Calculations on InAl<sub>2</sub>N<sub>3</sub> (I-4m2, No. 119) (under uniaxial strain of +3% in the [110] direction) with DFT (r2SCAN) yield an E<sub>strain</sub> of 5.580 meV per atom and a tension-positive uniaxial stress of 5.313 GPa.
With DFT (LDA), we obtain for ordered Sn<sub>0.25</sub>Ge<sub>0.75</sub>S<sub>0.5</sub>Se<sub>0.5</sub> (R3m, No. 160) ((0001) in-plane biaxial strain of -1.5%) an E<sub>strain</sub> of 3.192 meV per atom and an average of the two in-plane principal stresses (tension taken as positive) of -1.597 GPa.
Calculations on cesium nitrate (Pmmn, No. 59) ((100) in-plane biaxial strain of -1%) with PET-MAD-S 1.6 (machine-learned potential) yield an E<sub>strain</sub> of 0.620 meV per atom and an average of the two in-plane principal stresses (tension taken as positive) of -0.579 GPa.
Calculations on Ce<sub>2</sub>N<sub>2</sub>Se (P-3m1, No. 164) ((0001) in-plane biaxial strain of -2%) with DFT (r2SCAN) yield an E<sub>strain</sub> of 10.88 meV per atom and an average of the two in-plane principal stresses (tension taken as positive) of -4.869 GPa.
With rigid-ion Morse (force field), we obtain for TiSnO<sub>4</sub> (I-4m2, No. 119) ((001) in-plane biaxial strain of +4.5%) an E<sub>strain</sub> of 47.30 meV per atom and an average of the two in-plane principal stresses (tension taken as positive) of 12.81 GPa.
Calculations on zinc hexafluorozirconate (R-3, No. 148) (under uniaxial strain of +0.8% in the [0001] direction) with PET-OMAD-S (machine-learned potential) yield an E<sub>strain</sub> of 0.135 meV per atom and a tension-positive uniaxial stress of 0.327 GPa.
With DFT (r2SCAN), we obtain for InAlBP<sub>3</sub> (Cm, No. 8) (under uniaxial strain of +2.4% in the [010] direction) an E<sub>strain</sub> of 4.507 meV per atom and a tension-positive uniaxial stress of 3.218 GPa.
Calculations on rock salt zinc oxide (under uniaxial strain of -1.5% in the [001] direction) with DFT (LDA) yield an E<sub>strain</sub> of 1.088 meV per atom and a tension-positive uniaxial stress of -2.476 GPa.